C32H40N2S2 (space group P-1, #2)
functional: hybrid DFT (HSE06)
calculated smallest direct gap: 2.41 eV
calculated E_g^SOC: 2.41 eV

half-Heusler BiRhZr
functional: DFT (r2SCAN)
mean net atomic charge of Zr from Bader analysis: 1.62 e
mean net atomic charge of Rh from Bader analysis: -1.32 e
mean net atomic charge of Bi from Bader analysis: -0.30 e